When the mean spectrum of 8 random O atoms in a-InGaZnO4 (cooling rate 3 K/ps) (defect-free, quenched sample 2, 1 eV broadening, energy scale calibrated to ZnO's measured peak) is calculated with r²SCAN with half a core hole (remark: not checked against measurements; a learned potential made the glass), the peak cross-section of the O K-edge absorption (1st of 2 peaks) is 0.95 Mb and the peak cross-section of the O K-edge absorption (2nd of 2 peaks) is 0.98 Mb.
We ran r²SCAN with half a core hole on an O atom (of a hydroxyl; neighbours In at 2.12 Å (which has 6 O), Zn at 2.15 Å (5 O), In at 2.34 Å (6 O); H at 1.005 Å; 1.0 Å from the defect) at interstitial H (charge +1; as a hydroxyl; nearest metals In at 2.5 Å, In at 2.7 Å, In at 2.8 Å, Zn at 2.8 Å and In at 2.9 Å) in amorphous oxide with a metal composition of In:Ga:Zn = 2:1:2 (1 eV broadening, energy scale calibrated to ZnO's measured peak) (remark: not checked against measurements; a learned potential made the glass; includes a lasting rearrangement of the glass) and found that its peak cross-section of the O K-edge absorption (1st of 3 peaks) is 0.67 Mb, its peak cross-section of the O K-edge absorption (2nd of 3 peaks) is 0.79 Mb and its peak cross-section of the O K-edge absorption (3rd of 3 peaks) is 1.17 Mb.
We ran r²SCAN with half a core hole on an O atom (neighbours Ga at 1.84 Å (which has 3 O), Zn at 1.96 Å (4 O), In at 2.07 Å (6 O); 3.0 Å from the defect) at an O vacancy (charge 0; the missing O was bonded to 1 Ga and 2 Zn; nearest metals Zn at 1.5 Å, Ga at 1.6 Å, Zn at 1.8 Å, Zn at 3.4 Å and In at 3.6 Å) in amorphous oxide with a metal composition of In:Ga:Zn = 1:1:4 (1 eV broadening, energy scale calibrated to ZnO's measured peak) (remark: not checked against measurements; a learned potential made the glass) and found that its peak cross-section of the O K-edge absorption (1st of 2 peaks) is 0.82 Mb and its peak cross-section of the O K-edge absorption (2nd of 2 peaks) is 0.88 Mb.
When an O atom (of a hydroxyl; neighbours Ga at 2.01 Å (which has 4 O), Zn at 2.07 Å (4 O), In at 2.27 Å (5 O); H at 1.013 Å; 1.01 Å from the defect) at interstitial H (charge +1; as a hydroxyl; nearest metals Ga at 2.4 Å, In at 2.6 Å, In at 2.6 Å, Zn at 2.7 Å and Zn at 2.9 Å) in amorphous oxide with a metal composition of In:Ga:Zn = 1:3:6 (1 eV broadening, energy scale calibrated to ZnO's measured peak) is calculated with LAK with a full core hole on r²SCAN geometries (remark: not checked against measurements; a learned potential made the glass), the peak cross-section of the O K-edge absorption (1st of 2 peaks) is 0.97 Mb and the peak cross-section of the O K-edge absorption (2nd of 2 peaks) is 1.53 Mb.
When an O atom (neighbours In at 2.17 Å (which has 5 O), In at 2.17 Å (5 O), In at 2.19 Å (6 O), In at 2.31 Å (6 O)) in amorphous In-Ga oxide (In:Ga = 1:1) (defect-free, quenched sample 4, 1 eV broadening, energy scale calibrated to ZnO's measured peak) is calculated with LAK with a full core hole on r²SCAN geometries (remark: not checked against measurements; a learned potential made the glass), the peak cross-section of the O K-edge absorption (1st of 2 peaks) is 1.12 Mb and the peak cross-section of the O K-edge absorption (2nd of 2 peaks) is 0.89 Mb.